Computed values

Formula, Space group, Theory, Result
CrNa2Cl4, P2_1/c, r2SCAN+U, largest spin magnetic moment in an atom-centered sphere 3.46 μ_B; stabilization energy of the best altermagnetic state over the best competing magnetic state -2.2 meV per magnetic atom
Al5Fe3O12, C2/m, r2SCAN+U, largest spin magnetic moment in an atom-centered sphere 3.77 μ_B